First-principles data

Crystal, Space group, Case, Theory, Remark, Result
amorphous InGaZnO4 of low density (5.53 g/cm³), -, "O atom (bonded to 1 Ga and 2 Zn at 1.77 to 1.94 Å), defect-free, quenched sample 4", LAK on r2SCAN geometries, "such values missed their lab check; a learned potential made the glass; the sign means little, as η is near 1", quadrupole coupling C_Q of ¹⁷O 4.99 MHz
N on O's site in amorphous In-Ga-Zn oxide (In:Ga:Zn = 2:1:3), -, "mean over 3 sites with 3 In + 1 Zn around the defect's anion, Fermi level at the conduction band minimum, against ½N2 and ½O2", HSE06 hybrid DFT, "a learned potential made the glass; not checked against measurements, and a related check on crystals missed", formation energy (charge -1) 4.38 eV
the gas-phase abstraction Rh(C2H4)2(acac) + H → Rh(CH3C(O)CHC(CH2)O)(C2H4)2 + H2, -, acac: acetylacetonate, transition-state theory with Eckart tunneling on PW6B95-D3(BJ)//ωB97X-D3(BJ), not checked against measurements, "log10 of the rate constant in cm³ molecule⁻¹ s⁻¹ (100 °C, high-pressure limit) -13.1; log10 of the rate constant in cm³ molecule⁻¹ s⁻¹ (200 °C, high-pressure limit) -12.6; log10 of the rate constant in cm³ molecule⁻¹ s⁻¹ (300 °C, high-pressure limit) -12.2; log10 of the rate constant in cm³ molecule⁻¹ s⁻¹ (400 °C, high-pressure limit) -11.8"
the aqueous half-reaction [Au(C2O4)(H2O)2]⁺ + 2 e⁻ ⇌ [Au(C2O4)(H2O)]⁻ + H2O, -, "ligand, in any protonation state: oxalate", ωB97M-V/C-PCM//B3LYP-D4 with no outer waters and a literature proton hydration energy, the same calculation in ωB97M-V/SMD missed its lab check, standard reduction potential vs SHE 1.68 V
"aqueous Ga(OH)2(H2O)-NHGa(OH)2(H2O) + HBr reaction (Ga–N cleavage, GaN cluster model)", -, "route starting with metal binding of the new group, in 1 M pre-associated etchant with 3 extra explicit solvent waters", PBE0-D3(BJ)/SMD//B3LYP-D4, "this method missed its lab check; the change with temperature is unreliable; the metal has fewer neighbors than in many solids, so may react far more easily than its film; the metal may hold too few waters; ωB97M-V's barriers on metals are below measured ones; forms with a further bridge, which can be much lower, were left out", "log10 of the Eyring rate per bond in s⁻¹ (80 °C, 1 mol/L of preassociated etchant) 3.4"
electron-induced dipolar dissociation of gaseous SbHF2 into H⁻ and SbF2⁺, -, -, r2SCAN-D4//ωB97X-D3(BJ), not checked against measurements, thermochemical threshold energy at 0 K 10.65 eV
neutral In atom interacting with a neutral Te atom in vacuum, -, "lowest electronic state found, classical scattering, repulsive part of the potential, vs. center-of-mass energy", scalar-relativistic Hartree-Fock, not checked against measurements, momentum-transfer cross section (at 100 eV) 5.61 Å²; momentum-transfer cross section (at 300 eV) 3.66 Å²; momentum-transfer cross section (at 1000 eV) 2.09 Å²; momentum-transfer cross section (at 3000 eV) 1.12 Å²
dissociation of adsorbed CH3C(CH)CH2 into adsorbed CH2C(CH)CH2 and H on the Al/Ir-terminated IrAl(110) surface, -, -, optB88-vdW//rev-vdW-DF2, the same calculation in rev-vdW-DF2 missed its lab check, activation barrier from the adsorbed reactant 0.93 eV
"Nb_Si in MoSi2(112) (tetragonal phase, Si termination, depth 4.4 Å)", -, -, BEEF-vdW on rescaled rev-vdW-DF2 geometries, the same calculation in rev-vdW-DF2 missed its lab check on pure metals, "substitution energy (Nb taken from solid Nb, Si returned to solid Si) 1.59 eV"
gas-phase reaction vtms → Si(CH3)2(CHCH2) + CH3, -, "vtms: vinyltrimethylsilane, SiC5H12", optB88-vdW//PBE0-D3(BJ), -, reaction enthalpy at 298 K 354.9 kJ/mol
Al, "Fm-3m, cubic", "(110) cleavage, cut across the 1.41 Å interlayer gap", r2SCAN meta-GGA, -, "rigid separation energy (at a rigid opening of 1.4 Å) 1.502 J/m²; rigid separation energy (at a rigid opening of 1.9 Å) 1.831 J/m²; rigid separation energy (at a rigid opening of 2.6 Å) 2.099 J/m²; rigid separation energy (at a rigid opening of 3.6 Å) 2.265 J/m²; rigid separation energy (rigidly separated, far apart) 2.333 J/m²"
antipolar orthorhombic (Pbca) HfO2 with Al on 3.12% of the cation sites and Ta on 3.12% of the cation sites, -, "stress-free, one quasi-random Hf30AlTaO64 cell", DFT (PBEsol), not checked against measurements, shortest edge of the pseudocubic cell 4.979 Å; middle edge of the pseudocubic cell 5.034 Å; longest edge of the pseudocubic cell 5.200 Å
SiHF(a) → SiH(a) + F(a) on the Ir(111) facet, -, -, r2SCAN+rVV10//rev-vdW-DF2, not checked against measurements, reaction energy (each species adsorbed separately) 1.05 eV
alpha-B6O, -, -, r2SCAN+rVV10//rev-vdW-DF2, not checked against measurements, harmonic free energy of formation at 200 °C (from α-boron and O2 gas at 1 bar) -0.680 eV/atom; harmonic free energy of formation at 300 °C (from α-boron and O2 gas at 1 bar) -0.665 eV/atom; harmonic free energy of formation at 400 °C (from α-boron and O2 gas at 1 bar) -0.650 eV/atom
clean NiSi(010) surface (indexed in Pnma with b as the shortest axis), -, "Si atom (in ClH2Si; bonded to 2 H and Cl, and to Si of the surface) of reacted SiH2Cl2 (split into ClH2Si (on Ni and Si) and Cl (on Si)), at a coverage of 0.89/nm²", r2SCAN on r2SCAN+rVV10 geometries, "the thin slab distorts; the surface is metastable, as it has a lower form; other products may be lower", "Bader charge of Si (ground state) 1.75 e; Bader charge of Si (with the core hole, counting its charge) 0.91 e; adsorbate's gain of Bader electrons with the core hole (which overstates the charge transfer) 0.88"
a-GaZnO (Ga:Zn = 1:1), -, "Ga atom (neighbours O at 1.85, 1.90 and 1.90 Å; nearest metal Zn at 2.89 Å; 1.77 Å from the defect) with the most spin in its sphere at an O vacancy (charge +1; the missing O was bonded to 2 Ga and 2 Zn; nearest metals Ga at 1.8 Å, Ga at 1.8 Å, Zn at 2.3 Å, Zn at 2.4 Å and Zn at 3.5 Å)", r2SCAN meta-GGA, not checked against measurements; a learned potential made the glass; this method's Ga and In couplings were 30 to 70% too small in two measured radicals; the isotropic part lacks core polarization; this form is never the stable one in HSE06, isotropic ⁶⁹Ga hyperfine coupling 1932 MHz; principal ⁶⁹Ga hyperfine value (smallest in size) 1871 MHz; principal ⁶⁹Ga hyperfine value (middle in size) 1875 MHz; principal ⁶⁹Ga hyperfine value (largest in size) 2051 MHz